Computed values

Formula  Symmetry  Functional  Density of electronic states g(E) within roughly 0.2 eV on either side of the Fermi level [states/eV per atom]
TaTi3N4  P-3m1  PBE  0.628